Calculated properties

We ran DFT-HSE06 on interstitial arsenic in α-aluminium oxide (charge +3) and found that its interatomic separation r(As-O) for the 3 O atoms closest to As is 1.76 Å and its k_stretch(As–O) for the 3 nearest O atoms is 21.8 eV/Å².